Computed values

Ga on Hf's site near the interface of amorphous HfO2 on amorphous InGaZn4O7, 0.4 Å into the amorphous HfO2 from interface 2, at a site bonded to 7 O by HSE (remark: one site in one model) => net spin moment, q = -1 0.00 μB, length of the shortest bond formed by the Ga atom, with O, charge state -1 1.883 Å, intrinsic atomic orbital (IAO) partial charge of Ga in charge state -1 0.99 e
Si dangling bond (backed by three O) with added NH2 near the interface of SiO2 on Si0.75Ge0.25(001) strained to Si, 3.6 angstroms inside the SiO2 (amorphous) from interface 2 by HSE (remark: one site in one model; shallow levels aren't counted; a lower structure may be missing) => stable charge state q for E_F anywhere in the Si0.75Ge0.25 band gap 0.00 e
Ti at the Σ27 (115)[1-10] symmetric tilt grain boundary of fcc Cu, on Cu sites, solute coverage 3.01 atoms/nm² by LAK + Landauer transport (remark: the same calculation in r2SCAN missed its lab check on pure metals' clean boundaries; may depend on the cell's size; may not be converged) => segregation-induced change in GB specific resistance 0.253 fΩ m², resistance-area product 0.377 fΩ m², average reflection probability R 29.8 %, Landauer conductance per unit area 0.7905 ×10¹⁵ S/m²
polar o-Hf0.5Zr0.5O2 with 3.12% of the cations replaced by Zn and 1.56% of the O sites left vacant as compensation, (111) epitaxial film, biaxial strain of 0%, alloy modelled by one Zr16Hf15ZnO63 SQS, spatially uniform switching where the spacer layers turn polar and the polar layers turn into spacers by GGA-PBEsol (remark: not checked against measurements) => polarisation switching barrier 52.9 meV per formula unit, energy of the switched state relative to the initial state, with the dopant sites unchanged 18.1 meV per formula unit, ½ΔP on switching, c-axis component 50.6 μC cm⁻²
low-cristobalite SiO2(101) carrying 4.9 single (Q³) SiOH groups per 100 Å², reaction O-H* + SnMe4 → O-SnMe3* + CH4 (first ligand exchange), simulation box cross-sectional area: 1.63 nm2 by r2SCAN+rVV10 => TS bond length of the new H-C bond 1.27 Å, TS bond length of the new Sn-O bond 2.77 Å, TS bond length of the scissile O-H bond 1.40 Å, TS bond length of the scissile Sn-C bond 2.39 Å, lower bound on the imaginary barrier frequency ω‡ 709 cm⁻¹
ruthenium aluminide [Pm-3m], interstitial N paired with Cu substituting for Ru, CsCl-type structure, 108-site supercell, separation 3.72 Å, 1 shared host neighbour, N with 2 Al and 4 Ru neighbours by r²SCAN => V_rel(pair) − ΣV_rel(isolated defects) -0.1 Å^3, max. displacement of a matrix atom 0.34 Å, Bader charge on Cu -0.82 e, closest Cu-Al contact 2.49 Å, off-center displacement of Cu 0.06 Å, Bader charge on N -1.70 e
Si(100)-(2×1):Br with one Br per dimer Si atom, one impact of a neutral 5 eV Cl atom, polar angle 0°, aim 0.1 Å from highest Si, trajectory clearing Br at 2.1 Å above the top by 0.77 Å and Si at the top by 0.10 Å, T_slab = 0 K, depth origin at the host's highest atom, positive downward by r2SCAN molecular dynamics (remark: one trajectory, not a mean) => potential energy change ΔV at 245.8 fs along the trajectory 2.68 eV, potential energy change ΔV at 455.8 fs along the trajectory 1.91 eV
dissociation of adsorbed SiCl2 into adsorbed SiCl and Cl on the F-covered, Si-terminated Mo3Si(110) surface (14.8 F nm⁻²), slab area 1.35 × 10⁻¹⁴ cm² per cell by harmonic transition-state theory on rev-vdW-DF2 (remark: this method missed its lab check on clean surfaces' barriers; the surface itself rearranges; the layer rearranges into a lower form than its reference; the layer has a lower arrangement that the search missed; the barrier may be too high, as the path starts above the reactants' lowest state; counts from the reactant's rearranged layer; the top may be too high, as its layer is in a higher form than the reactant's; may include a further rebuilding of the surface; only an estimate, as no saddle converged) => log₁₀ of the forward rate constant k_f (s⁻¹) at 200 °C -1.4, log₁₀ of the forward rate constant k_f (s⁻¹) at 300 °C 0.9, log₁₀ of the forward rate constant k_f (s⁻¹) at 400 °C 2.5